Compound	Symmetry	Case	Functional	Calculated energy band gap [eV]
YAlSi	Cmcm	(110) surface, 7.5 Å film	DFT-LDA	0.0